O/Si0.5Ge0.5(100)-p(2×2) (buckled dimers) at 19.6 O nm⁻², from the clean surface, A = 1.23 nm² per surface cell / HSE06//r2SCAN+rVV10 (remark: a rebuilt layer, which a real surface needn't reach; one random arrangement of the alloy; r2SCAN+rVV10 missed its lab check on level shifts) / highest occupied level of the slab's upper half (relative to vacuum): -5.18 eV / lowest unoccupied level of the slab's upper half (relative to vacuum): -4.35 eV
Si(111) surface, reconstructed (2×2) with adatoms and rest atoms and initially bare, after adsorbing 7.8 HCl per square nanometre, A = 1.53 nm² per surface cell / HSE06//r2SCAN+rVV10 (remark: a rebuilt layer, which a real surface needn't reach; r2SCAN+rVV10 missed its lab check on level shifts) / highest occupied level of the slab's upper half (relative to vacuum): -6.14 eV / lowest unoccupied level of the slab's upper half (relative to vacuum): -4.36 eV
Ge(100)-(2×1), with one H on each dimer atom, after adsorbing 2.3 HF per nm², 1.28 nm² cell / HSE06//r2SCAN+rVV10 (remark: a rebuilt layer, which a real surface needn't reach; r2SCAN+rVV10 missed its lab check on level shifts) / highest occupied level of the slab's upper half (relative to vacuum): -5.56 eV / lowest unoccupied level of the slab's upper half (relative to vacuum): -3.67 eV
initially bare 4H-SiC(11-20) after adsorption of 22.4 F per nm², A = 1.07 nm² per surface cell / r2SCAN+rVV10 (remark: a rebuilt layer, which a real surface needn't reach; this method missed its lab check on level shifts) / highest occupied level of the slab's upper half (relative to vacuum): -6.85 eV / lowest unoccupied level of the slab's upper half (relative to vacuum): -4.74 eV
reconstructed, F-bearing fluorinated monoclinic HfO2(-111) surface with 1.5 HF adsorbed per nm², A = 1.31 nm² per surface cell / HSE06//r2SCAN+rVV10 (remark: a rebuilt layer, which a real surface needn't reach) / highest occupied level of the slab's upper half (relative to vacuum): -10.64 eV / lowest unoccupied level of the slab's upper half (relative to vacuum): -3.81 eV
α-quartz SiO2(0001) surface bearing 9.7 F/nm², after uptake of 1.4 HF/nm², A = 1.44 nm² per surface cell / r2SCAN+rVV10 (remark: a rebuilt layer, which a real surface needn't reach) / highest occupied level of the slab's upper half (relative to vacuum): -8.18 eV / lowest unoccupied level of the slab's upper half (relative to vacuum): -1.90 eV
(001) surface of monoclinic WO3, bare at first, then loaded with 3.7 HCl per nm², A = 1.08 nm² per surface cell / HSE06//r2SCAN+rVV10 / highest occupied level of the slab's upper half (relative to vacuum): -8.91 eV / lowest unoccupied level of the slab's upper half (relative to vacuum): -6.50 eV
surface obtained from bare rutile GeO2(110) by removing 2.8 O per nm² and incorporating 2 F for every O lost, A = 1.07 nm² per surface cell / r2SCAN+rVV10 (remark: sensitive to the slab's thickness) / highest occupied level of the slab's upper half (relative to vacuum): -9.12 eV / lowest unoccupied level of the slab's upper half (relative to vacuum): -5.98 eV
HF-covered fluorinated anatase TiO2(001) (4.7 terminal F and 6.2 adsorbed HF per nm²), A = 1.28 nm² per surface cell / r2SCAN+rVV10 (remark: a rebuilt layer, which a real surface needn't reach) / highest occupied level of the slab's upper half (relative to vacuum): -8.16 eV / lowest unoccupied level of the slab's upper half (relative to vacuum): -5.59 eV